Calculated properties

Q: What does r²SCAN give for orthorhombic MoGa₂ (Cmcm)?
A: The heat of formation is -0.18 eV/atom.

Q: What does r²SCAN+rVV10 give for monoclinic AuSCl₅ (P2₁/c)?
A: The mh at 7° to [001] is 5.0 m₀, the hole mass 7° off the bc-plane normal is 9.1 m₀ and the hole effective mass along b is 12 m₀.